Computed values

Rh, (001) slab, slab thickness of about 9 Å by r²SCAN -> vacuum work function 5.12 eV
Ir2InO6 (P-31m), (11-20) surface, 7.7 Å film by r²SCAN -> vacuum work function 5.83 eV
Sn2In2Sr3 (010) (Immm, no. 71), d_slab = 9.8 Å by r²SCAN -> vacuum work function 3.27 eV
Co4Fe, (0001) slab, ≈8-Å-thick layer, film plane {111} in the underlying cubic frame by vdW-DF2 -> vacuum work function 4.81 eV
WTaO4 (Cm, no. 8), 2D sheet, 2 monolayers by HSE06+D3(BJ) -> vacuum work function 7.52 eV
Sn4VSe10 (C2/m, no. 12), 2D sheet, 1 ML by HSE03 (remark: doubtful: this k-mesh is coarse for a metal) -> vacuum work function 6.30 eV
IrMo (101) (P4/mmm, no. 123), d_slab = 8.9 Å by LDA -> vacuum work function 5.28 eV
In3Zr2Sc (100) (Cmmm, no. 65), d_slab = 13.2 Å by r2SCAN-L -> vacuum work function 3.79 eV
BiZrY (100) (I4/mmm, no. 139), d_slab = 8.5 Å by mBEEF -> vacuum work function 3.74 eV
TiSc4As5, (100) slab, thickness ≈ 8 Å, indexed as {310} in the underlying cubic cell, Hf substituted for the outermost Sc by HSE12s -> vacuum work function 3.92 eV
Ga3Sr2 (001) (Cmcm, no. 63), d_slab = 10.8 Å by r2SCAN+D3(BJ) -> vacuum work function 3.23 eV
CsCl-type YAl (110), d_slab = 10.1 Å by LDA -> vacuum work function 3.49 eV
Ti4WGe3 (I4/mcm), (101) surface, 9.0 Å film by r²SCAN -> vacuum work function 3.95 eV
Sn6PtSr2 (0001) (P-3m1, no. 164), d_slab = 12.0 Å by LDA -> vacuum work function 4.44 eV
PbTe3 (100) (P4/nmm, no. 129), d_slab = 6.7 Å by r2SCAN+rVV10 -> vacuum work function 4.82 eV
Pd2Nb (110) (I4/mmm, no. 139), d_slab = 4.7 Å by HSE -> vacuum work function 4.57 eV
Ni3PdCo (010) (Cm, no. 8), d_slab = 5.1 Å by HSE (remark: doubtful: the cells may be in different spin or electronic states, so their differences needn't come from the stated change) -> vacuum work function 4.14 eV
Ti6Bi2P, (10-10) film, about 12 Å thick (on the ordered crystal's own axes), with Sc for the outermost Ti by r²SCAN (remark: doubtful) -> vacuum work function 3.52 eV
W7Ag (Cmmm), (100) surface, 4.7 Å film by r²SCAN -> vacuum work function 4.20 eV
ZnLa8 (110) (I4/mmm, no. 139), d_slab = 22.6 Å by EV93 -> vacuum work function 2.49 eV
InAu2 (101) (I4/mcm, no. 140), d_slab = 13.6 Å by GAM -> vacuum work function 4.36 eV
Al6CuNiPt2 (11-20) (P3m1, no. 156), d_slab = 6.2 Å by GGA-PBEsol -> vacuum work function 4.74 eV
Cu2Ag2Co3 (11-20) (R3m, no. 160), d_slab = 5.2 Å by GGA-PBEsol -> vacuum work function 4.42 eV
ZrHf4C2N3 (110) (I4mm, no. 107), d_slab = 4.6 Å by GGA-PBEsol -> vacuum work function 3.03 eV
NbAs2 (100) (C2/m, no. 12), d_slab = 12.2 Å by LDA -> vacuum work function 4.96 eV
PtV3N (100) (C2/m, no. 12), d_slab = 4.4 Å by GGA-PBEsol -> vacuum work function 4.82 eV
FeHfGe (100) (I4/mmm, no. 139), d_slab = 3.7 Å by mBEEF (remark: doubtful) -> vacuum work function 4.37 eV
TiAu2Cu (P4/mmm), (110) surface, 8.4 Å film by LDA (remark: doubtful) -> vacuum work function 4.90 eV
Ca2Sr3Ba4 (010) (C2/m, no. 12), d_slab = 13.3 Å by optB88-vdW -> vacuum work function 2.69 eV
Co2Fe5 (0001) (R-3m, no. 166), d_slab = 11.3 Å by r²SCAN -> vacuum work function 3.65 eV
InZr4Sc (010) (Cmmm, no. 65), d_slab = 7.1 Å by HSE -> vacuum work function 3.77 eV
HfGe2BiO8 (I-4m2), (100) surface, 10.2 Å film by LDA -> vacuum work function 7.03 eV